First-principles data

We ran RPBE on F diffusing along the Σ7 (321) grain boundary with symmetric tilt about [-111] in face-centred cubic Ir (remark: the same calculation in r2SCAN missed its lab check) and found that its energy of the substitutional F above the most stable state of F there is 0.00 eV, its energy of the pair of substitutional F and a vacancy on Ir sites above the most stable state of F there is 0.28 eV and its energy of the interstitial F above the most stable state of F there is 1.27 eV.